According to PBEsol, MnAlPb (I4mm) has a lowest q = 0 optical phonon frequency ν_opt (minus sign if imaginary) of 74.01 1/cm.
According to r2SCAN, Ca2LaNbO6 (R3) ((0001) plane strained biaxially by -2%) has a mean atomic volume of 14 A^3/atom.
According to PET-OMat-S (machine-learned potential), Tl3TaTe4 (I-43m) (remark: without LO-TO splitting) has an ω_max(Γ) of 210 1/cm.
At the rigid-ion Morse (force field) level, Ca2TiO4 (Pbam) shows a Voigt–Reuss–Hill shear modulus of 70.79 GPa, a modulus of elasticity (Hill average) of 181.8 GPa, a Poisson's ratio (Voigt–Reuss–Hill average) of 0.284, a v_L (polycrystal) of 8.016 km s⁻¹, a v_t (polycrystal) of 4.405 km s⁻¹ and a Debye temperature from elastic constants of 630.1 K.
According to PBEsol, Ni4Cu3 (R3) has an E_form of 0.0 eV/atom.
According to HSE06, calcium tungsten oxide (P2/c) ((100) plane strained biaxially by -0.8%) has a calculated energy band gap of 5.0 eV.
When Ni2Si (Pnma) is measured, the formation enthalpy is -139 kJ/mol. At the TM level, dinickel silicide (Pmmn) (remark: doubtful: it includes the strain energy of another functional's geometry) shows an E_form of -0.6 eV/atom.
At the r2SCAN level, FeGa (Cmcm) (remark: not the ground state) shows a crystal density of 7.885 g cm⁻³, a mean nearest-neighbour distance of 2.434 Å, a lattice parameter a of 2.642 Å, a unit cell dimension b of 9.424 Å, a length of lattice vector c of 4.249 Å and a ⟨d⟩ from the Ga site to its 2 NNs of 2.503 Å.